Calculated properties

formula, space group, case, theory, remark, base-10 logarithm of the number of vacancies per host atom needed to bind half of the bromine atoms at 100 °C, base-10 logarithm of the number of vacancies per host atom needed to bind half of the bromine atoms at 400 °C, base-10 logarithm of the number of vacancies per host atom needed to bind half of the bromine atoms at 800 °C
TiAlN₂, "I4₁/amd, no. 141", "bound Br–vacancy pair, with the vacancy on the N site,", PBEsol on rescaled r2SCAN geometries, "not checked against measurements; the small cell strains the interstitial, raising its energy", -79.1, -43.7, -27.3